First-principles data

Task: estimate the RPBE on r²SCAN geometries result for substitutional Ga on the Cu site in amorphous Cu50Zr50 (averaged over the different sites) (remark: not checked against measurements; a learned potential made the glass; only 1 site gave a value; sites were chosen for an easy hop of the host's atom).
Answer: dopant–vacancy pair binding energy, adjacent Cu vacancy, positive if attractive 0.03 eV

Task: estimate the RPBE on r²SCAN geometries result for Be on Cu's site in amorphous Cu50Ta50 (mean over sites) (remark: not checked against measurements; a learned potential made the glass; only 2 sites gave a value; sites were chosen for an easy hop of the host's atom).
Answer: dopant–vacancy pair binding energy, adjacent Cu vacancy, positive if attractive 0.05 eV and barrier to jump into a neighbouring Cu vacancy 0.66 eV

Task: estimate the RPBE on r²SCAN geometries result for substitutional Re on the Cu site in amorphous Cu50Zr50 (averaged over the different sites) (remark: not checked against measurements; a learned potential made the glass; only 1 site gave a value; sites were chosen for an easy hop of the host's atom).
Answer: dopant–vacancy pair binding energy, adjacent Cu vacancy, positive if attractive 0.14 eV

Task: estimate the r2SCAN result for substitutional Zr on the Cu site in amorphous Cu50Ta50 (averaged over the different sites) (remark: not checked against measurements; a learned potential made the glass; only 1 site gave a value; sites were chosen for an easy hop of the host's atom).
Answer: dopant–vacancy pair binding energy, adjacent Cu vacancy, positive if attractive 0.00 eV and barrier to jump into a neighbouring Cu vacancy 0.55 eV